Simulation summary

a-HfO₂ with a surface OH coverage of 6.7 per nm², reaction O-H* + ZrCl4 → O-ZrCl3* + HCl at a full inhibitor layer of aniline (bound by aniline + OH* → C6H6N* + H2O; 4.2 per nm²), surface cell area 1.19 nm², p = 10 Pa
functional: transition-state theory on ωB97M-V//r2SCAN+rVV10
remark: not checked against measurements; one patch of a glass that a learned potential made; with estimated vibrations
log10 of the net rate per site in s⁻¹, ignoring competing reactions (150 °C): -4.3
log10 of the net rate per site in s⁻¹, ignoring competing reactions (250 °C): -3.8
log10 of the net rate per site in s⁻¹, ignoring competing reactions (350 °C): -3.5

methyl-terminated amorphous SiO₂ with residual OH (2.8 Si-CH₃ and 1.4 OH per nm²), a model of SiOCH, reaction O-[C3H9Si]* + Mn(iPr-amd)2 → O-Mn(iPr-amd)* + [C3H9Si]iPr-amd (Mn(iPr-amd)2 = bis(N,N'-diisopropylacetamidinato)manganese) at a full inhibitor layer of (dimethylamino)trimethylsilane (bound by SiMe3(NMe2) + H* → SiC3H9* + C2H7N; 0.7 per nm²), surface cell area 1.45 nm², p = 10 Pa
functional: transition-state theory on rev-vdW-DF2//r2SCAN+rVV10
remark: not checked against measurements; one patch of a glass that a learned potential made; the slab may have a lower form; with estimated vibrations
log10 of the net rate per site in s⁻¹, ignoring competing reactions (150 °C): -23.8
log10 of the net rate per site in s⁻¹, ignoring competing reactions (250 °C): -20.6
log10 of the net rate per site in s⁻¹, ignoring competing reactions (350 °C): -18.3

TiN(111), with a full layer of O in the places of the next N, and H on one O in three, dicarbonyl(cyclopentadienyl)cobalt adsorbed, 0.93 nm² cell
functional: r2SCAN+rVV10
remark: not checked against measurements
molecular adsorption energy (negative if bound): -0.98 eV

bare W(110) slab, reaction [C6H6N]* + HfCp2Me2 → Me* + [C6H6N]Hf(C5H5)2Me* (HfCp2Me2 = bis(cyclopentadienyl)dimethylhafnium) at a full inhibitor layer of aniline (bound by aniline → C6H6N* + ½ H2; 2.7 per nm²), A = 1.48 nm² per cell
functional: optB88-vdW//r2SCAN+rVV10
remark: not checked against measurements
reaction energy (from the separated reactants to the adsorbed products): -1.02 eV